First-principles data

Formula & Symmetry & Theory & Remark & Result \\
\hline
IrNi3Ge2Si2 & Amm2 & SevenNet-0 (machine-learned potential) & doubtful: it relaxed to a cell whose proportions differ from the given one's by over 8%; without LO-TO splitting & highest phonon wavenumber at q = 0 (without LO–TO splitting) 416 1/cm \\
TiInBr6 & R-3 & LDA & - & V/N 26 Å³/atom \\